Simulation summary

[r²SCAN] La₅Ge₃N₉ in Aea2, orthorhombic: E_hull = 0.0 meV/atom, E_coh per atom = 5.45 eV per atom, mass density = 6.59 g/cm3
[r²SCAN] ZrTiAl in P6₃/mmc, hexagonal: ε2 at 3 eV excluding the intraband (Drude) term = 18, ε2 at 5 eV excluding the intraband (Drude) term = 5.8
[r²SCAN] Mn2Rh4GaGe in R-3m: CIELAB lightness L* = 75, a* = 0.00, b* value = 4, CIELAB chroma C* = 4
[r2SCAN+rVV10] Y₈Te₄Se₃S in R-3m, rhombohedral: volume-normalised absorption cross-section of a small spherical particle in water over 400–700 nm = 30 μm²/μm³, volume-normalised absorption cross-section of a small spherical particle in water over 700–1350 nm = 8.5 μm²/μm³